Simulation summary

With transition-state theory on r2SCAN+rVV10, we obtain for the reaction O-H* + Hf(OtBu)4 → O-Hf(OtBu)3* + tBuOH (Hf(OtBu)4 = tetrakis(tert-butoxo)hafnium) on amorphous WO₃ slab with a surface OH density of 4.1 per nm², modeling the native oxide on tungsten (1.46 nm² cell, gas at 10 Pa) (remark: this method missed its lab check on sticking probabilities; an upper limit; no saddle was found; one patch of a glass that a learned potential made) a log10(r_net / s⁻¹) per site at 150 °C, competing reactions neglected of 4.1, a log10(r_net / s⁻¹) per site at 250 °C, competing reactions neglected of 4.0, a log10(r_net / s⁻¹) per site at 350 °C, competing reactions neglected of 4.0 and a log10(r_net / s⁻¹) per site at 450 °C, competing reactions neglected of 4.0.
With B2GP-PLYP-D3(BJ)//ωB97X-D3(BJ), we obtain for the gas-phase dissociative ionization e⁻ + GaH2(OMe) → GaH(OMe) + H⁺ + 2 e⁻ (remark: not checked against measurements) a thermodynamic threshold (T = 0 K) of 16.87 eV.
With r2SCAN+rVV10, we obtain for the reaction MoCl5 → MoCl4* + Cl* (with one of the surface's O pulled off it and onto the Mo) on amorphous TiO2 with 4.1 OH per nm² (1.46 nm² cell) (remark: one patch of a glass that a learned potential made; other bonds change too) a net Bader charge of the reacting Ti atom at the TS of 2.29 e, a net Bader charge of the reacting O atom at the TS of -0.94 e, a net Bader charge of the reacting Mo atom at the TS of 2.21 e and a net Bader charge of the reacting Cl atom at the TS of -0.63 e.
With PBEsol (partly with r2SCAN force constants) + T-matrix and Boltzmann transport, we obtain for a hafnium atom occupying a carbon lattice site (HfC) in 3C-SiC (F4̄3m, No. 216) (neutral, Hf relaxed off the site, like an interstitial beside a vacancy, 1e20 defects/cm³) (remark: the same calculation in r2SCAN missed its lab check; from a small supercell, whose images affect the defect strongly) an average inverse relaxation time for phonon-defect scattering at 2 THz (mass term only) of 4.4 ns⁻¹, an average inverse relaxation time for phonon-defect scattering at 3 THz (mass term only) of 63 ns⁻¹, an average inverse relaxation time for phonon-defect scattering at 4 THz (mass term only) of 750 ns⁻¹, an average inverse relaxation time for phonon-defect scattering at 6 THz (mass term only) of 120 ns⁻¹, an average inverse relaxation time for phonon-defect scattering at 8 THz (mass term only) of 66 ns⁻¹ and an average inverse relaxation time for phonon-defect scattering at 12 THz (mass term only) of 94 ns⁻¹.